First-principles data

crystal	case	method	remark	electric quadrupole coupling constant C_Q of the O-17 nucleus [MHz]	η (EFG)
amorphous InGaZnO4 of low density (4.75 g/cm³)	O atom (bonded to 2 In, 1 Ga and 1 Zn; 2.49 Å from the defect) at an O vacancy holding two H (charge +2; as one H on metal and a hydroxyl; the missing O was bonded to 2 In and 1 Ga; nearest metals Ga at 1.7 Å, In at 2.0 Å, In at 2.4 Å, Ga at 3.3 Å and Zn at 3.8 Å)	r²SCAN	such values missed their lab check; a learned potential made the glass	3.30	0.61